As$_{2}$O$_{3}$ [C2] by r2SCAN+rVV10 => formation enthalpy -1.28 eV/atom [expt.: As4O6 (monoclinic, P21/c): formation enthalpy = -312.8 kcal/mol (298 K)]
CoIn$_{2}$CrO$_{6}$ [P2$_{1}$/c] by r2SCAN+U => net spin moment 0.30 μ_B/atom